Computed values

formula & space group & theory & remark & result & experiment \\
\hline
Li₂AgAlB₄ & R3̄m & r²SCAN+rVV10 & - & E_form -0.17 eV/atom & - \\
YSI & Pmmn & HSE06 & - & theoretical energy band gap 3.61 eV & - \\
ScO(OH) & Pmn21 & r²SCAN, of the electrons alone, at long wavelengths & - & optical refractive index 1.953; birefringence 0.059 & - \\
LiAgAs₂Te₄ & C2/m & r²SCAN+rVV10 & - & ΔE vs. competing phases 35 meV atom⁻¹ & - \\
PrSn₃ & Pm3̄m & PBEsol & 4f moments left out & net spin moment 0.00 Bohr magnetons per atom & - \\
LaRh6Be3Si & P-6m2 & r2SCAN & - & E_form -0.60 eV/atom & - \\
Tm₂Cd₅Zn₂ & C2/m & a learned potential, at 300 K with vibrations, on a structure that the potential relaxed and DFT didn't & - & mean atomic volume at T = 300 K from a machine-learned force field with lattice vibrations 20.94 A^3/atom & - \\
Pd₂AgHg & I4/mmm & r2SCAN & - & density 12.94 g/cm^3; ΔE vs. competing phases -13 meV atom⁻¹; cohesion energy 3.08 eV/atom; density of states at the Fermi energy 0.24 per eV per atom & - \\
AgBi₃O₄Cl₂ & Amm2 & r2SCAN & - & E_form -1.21 eV/atom & - \\
yttrium monoaluminate (YAlO₃) & R3̄c & G0W0@r²SCAN (with r²SCAN's spin-orbit coupling added) & - & theoretical direct QP gap (G₀W₀+SOC) 7.76 eV; theoretical energy difference between the lowest direct and fundamental quasiparticle gaps (G₀W₀ including spin–orbit coupling) 0.04 eV & - \\
albite NaAlSi₃O₈ & - & HSE06 & - & theoretical minimum direct energy gap 6.90 eV; density 2.58 g/cm^3; ΔE vs. competing phases -11 meV atom⁻¹ & density = 2.605 g/cm³ (albite, specific gravity) \\
BiCuW₂O₈ & P1̄ & HSE06 & - & E_form -1.72 eV/atom & - \\
BaCd₂GeSi & I4mm & PBEsol & - & intrinsic resistivity at 300 K 34.6 uOhm cm & - \\
cesium orthomolybdate (Cs₂MoO₄) & Fd3̄m & r2SCAN & - & theoretical energy band gap 4.24 eV & - \\
TlGaCr₂O₈ & C2/m & r2SCAN & - & volume 15.2 A^3/atom & - \\
caesium tribromide (CsBr₃) & Pnma & r²SCAN+rVV10 & - & density 4.08 g/cm^3; ΔE vs. competing phases -14 meV atom⁻¹; cohesion energy 2.41 eV/atom & - \\